Within r2SCAN+rVV10, HgGa4As4S (space group R3m) is found to have a net magnetic moment μ of 0.00 Bohr magnetons per atom.